Compound & Space group & Functional & Remark & Result \\
\hline
PmScSiO$_{5}$ & C2/c & r2SCAN meta-GGA & - & density 4.78 g/cm³; energy above competing phases 14 meV/atom \\
Ru$_{2}$O$_{5}$ & Pnma & r2SCAN meta-GGA & - & bulk modulus 175 GPa \\
MoS4 & P1 & r²SCAN+rVV10 & the crystal is unstable & energy given off on taking up O2 3.74 eV per molecule \\
1T-CrSe$_{2}$ & - & PBEsol+DMFT at 600 K with a fixed double counting & - & magnetic ions' share of the states at the poorer edge of the gap by DMFT, taken as 0 if there is no gap or a wide band sets it 0.00 %; mean lasting moment of the Cr atoms by DMFT 2.76 μB \\